Calculated properties

| compound | space group | theory | mean Rb Bader volume [Å³] | mean La Bader volume [Å³] | mean Zr Bader volume [Å³] | mean Se Bader volume [Å³] |
|---|---|---|---|---|---|---|
| Rb3La3ZrSe8 | R-3m | r2SCAN+rVV10 | 29.0 | 22.4 | 14.0 | 40.1 |